DFT results

PET-OMAD-S (machine-learned potential) predicts that a (101) slab of YTi2S4I (P4/mmm, #123) (t_film = 12.4 Å) has a surface energy per unit area of 0.29 J/m2.